Simulation summary

| crystal | case | functional | remark | adiabatic ionization energy [eV] | vertical electron affinity [eV] | adiabatic electron affinity [eV] | anion vertical detachment energy [eV] |
|---|---|---|---|---|---|---|---|
| gaseous La(OMe) | name: methoxolanthanum | CCSD(T)//ωB97X-D3(BJ) | not checked against measurements | 5.47 | 0.38 | 0.43 | 0.55 |